When an O vacancy near the interface of SiO2 on Si(001) (model 3) (5.7 Å into the amorphous SiO2 from interface 1, total charge 0, reaction: Si-Si + a free H atom → Si• + H-Si, or a bridge of H) is calculated with DFT-HSE06 (remark: one path at one site in one model; not checked against measurements), the relative energy of the initial state, neutral site plus free H atom as reference is 0.03 eV, the energy of the TS with respect to the neutral site alone and an isolated hydrogen atom is 0.06 eV and the E_final (ref. neutral site + isolated H atom) is -1.80 eV. When an O vacancy near the interface of SiO2 on the polar faces of 4H-SiC (5.6 Å into the amorphous SiO2 from interface 2, the C face, (000-1), of 4H-SiC against SiO2, total charge 0, reaction: Si-Si + a free H atom → Si• + H-Si, or a bridge of H) is calculated with DFT-r2SCAN (remark: one path at one site in one model; not checked against measurements), the relative energy of the initial state, neutral site plus free H atom as reference is -0.06 eV, the energy of the TS with respect to the neutral site alone and an isolated hydrogen atom is 0.05 eV and the E_final (ref. neutral site + isolated H atom) is -1.15 eV.